Calculated properties

| compound | symmetry | system | method | remark | result | observed |
|---|---|---|---|---|---|---|
| O6Si2Sn | C2, no. 5 | +1% uniaxial strain along [001] | PBEsol | - | total energy per atom referenced to zero strain 0.171 meV/atom; uniaxial stress (+ tensile, − compressive) 0.606 GPa | - |
| AuCu2PdSn2 | Fmm2, no. 42 | - | PBE | - | average volume per atom 18 Å³ per atom | - |
| CaO6PbTi2 | Cmcm, no. 63 | - | revPBE | - | m_h* (harmonic average over directions) 0.556 m0 | - |
| cubic K3Sb | Fm-3m | at 1.5 GPa | HSEsol | doubtful: the step to a band edge, which was taken from another method's bands, may not hold here | calculated E_g 1.9 eV | K3Sb (cubic, Fm-3m): band gap = 1.4 eV (p-type) |
| Al4SSe3 | P3m1, no. 156 | - | PBE+D3 | doubtful: it includes the strain energy of another functional's geometry | formation energy -0.8 eV/atom | - |
| S8Ti3Zr | C222, no. 21 | -1.5% biaxial strain in the (001) plane, other dimensions held | r2SCAN | - | DOS within ~0.4 eV of E_F 0.145 states/eV per atom; total energy per atom referenced to zero strain 4.309 meV/atom; average in-plane stress (σ_xx + σ_yy)/2 (tensile > 0) -1.981 GPa | - |
| PtPdS4 | P21/c | - | rev-vdW-DF2 | - | density ρ 6.078 g/cm^3; average nearest-neighbor distance ⟨d_NN⟩ 2.194 angstrom; lattice parameter along the a axis 7.730 angstrom; unit-cell parameter b 5.470 angstrom; c-axis lattice parameter 5.559 angstrom; ∠(a, c) of the conventional cell 92.54 deg | - |
| magnesium metasilicate (MgSiO3) | C2/m, no. 12 | +3% biaxial strain in the (001) plane | PBEsol | - | lattice parameter along the a axis 12.90 angstrom; unit-cell parameter b 2.989 angstrom; c-axis lattice parameter 5.546 angstrom; density ρ 3.166 g/cm^3; average nearest-neighbor distance ⟨d_NN⟩ 1.714 angstrom; shortest Mg–X distance (X in the first shell) 1.991 angstrom | unstrained MgSiO3 (enstatite, orthorhombic, Pbca): density = 3.21 g/cm³ |
| AgAlCu | Imm2, no. 44 | on the lattice of NiCuAl | WC | - | DOS within ~0.2 eV of E_F 0.206 states/eV per atom; average Fermi velocity 11.82 10⁵ m/s | - |
| Fe3SiSn | R3m, no. 160 | - | PET-OMat-S (machine-learned potential) | - | lowest q = 0 optical phonon frequency ν_opt (minus sign if imaginary) 89.30 cm⁻¹ | - |
| AlFe3O6 | R3, no. 146 | - | PBEsol | - | density ρ 5.112 g/cm^3; average nearest-neighbor distance ⟨d_NN⟩ 1.893 angstrom; lattice parameter along the a axis 4.916 angstrom; c-axis lattice parameter 13.53 angstrom; average distance from the Al site to its 6 nearest neighbors 1.918 angstrom | - |
| GeO8SiSn2 | C2/m, no. 12 | - | PBE | - | electron effective mass 0.21 m0 | - |